Simulation summary

crystal, space group, functional, density of states at the Fermi level [per eV per atom]
TmRuB2, Pnma, r²SCAN, 0.59